[HSE06] YFe2Ge2 (I4/mmm), (100) surface, 3.9 Å film: total magnetic moment per atom = 1.00 μ_B/atom
[HSE06] CoCu3Ni (Cm) (remark: doubtful: the cell isn't fully relaxed): total magnetic moment per atom = 0.59 μ_B/atom
[MGGAC] La2FeMoCu2Al10 (C2) (remark: doubtful): total magnetic moment per atom = 0.12 μ_B/atom
[r2SCAN+rVV10] CrNTa(10-10) slab (No. 157), 4.4 Å film: total magnetic moment per atom = 0.87 μ_B/atom
[HSE12s] Co2Cu5 (No. 12): total magnetic moment per atom = 0.56 μ_B/atom
[HSE06] Au2Si2Tb(100) slab (No. 139), 6.4 Å film: total magnetic moment per atom = 1.27 μ_B/atom
[r2SCAN] MnFe2F8 (I-42m), (101) surface, 4.3 Å film (remark: not the ground state): total magnetic moment per atom = 1.36 μ_B/atom
[N12] Ba4HfO12Ru3 (No. 166): total magnetic moment per atom = 0.19 μ_B/atom
[mBEEF] MnPt2Zr (No. 139): total magnetic moment per atom = 1.07 μ_B/atom
[HSE06] Cr2MnO8Ti (No. 8): total magnetic moment per atom = 0.58 μ_B/atom
[PBEsol] Cu2FeNi(110) slab (No. 99), 3.5 Å film: total magnetic moment per atom = 0.91 μ_B/atom
[BEEF-vdW] Cs4O4Ru(001) slab (No. 87), 5.9 Å film (remark: not the ground state): total magnetic moment per atom = 0.22 μ_B/atom
[TASK] Pt2S3Se3V (No. 8): total magnetic moment per atom = 0.11 μ_B/atom
[HSE06] ScIrCoGa (F-43m), (110) surface, 10.7 Å film: total magnetic moment per atom = 0.26 μ_B/atom
[optPBE-vdW] CoCu4Pt (No. 164): total magnetic moment per atom = 0.25 μ_B/atom
[optB88-vdW] C2Mn2Sr (No. 139): total magnetic moment per atom = 0.66 μ_B/atom
[r2SCAN] AlCo6Fe4Ga (No. 12): total magnetic moment per atom = 1.67 μ_B/atom
[r2SCAN+rVV10] AsCoO6Sr(11-20) slab (No. 149), 9.7 Å film: total magnetic moment per atom = 0.22 μ_B/atom
[BEEF-vdW] CuGaMn (No. 187): total magnetic moment per atom = 0.97 μ_B/atom
[HSE06] Ni3Sr2(10-10) slab (No. 164), 7.0 Å film: total magnetic moment per atom = 0.42 μ_B/atom
[rVV10] Pt2Se10SnV2 (No. 8), sheet, 1 layer: total magnetic moment per atom = 0.15 μ_B/atom
[N12-SX] K2NiO2, (110) film, about 11 Å thick: total magnetic moment per atom = 0.40 μ_B/atom
[PBEsol+U] Cl3CrF3La (No. 42): total magnetic moment per atom = 0.38 μ_B/atom
[HISS] FeMn4Ta5(110) slab (No. 123), 8.6 Å film: total magnetic moment per atom = 0.57 μ_B/atom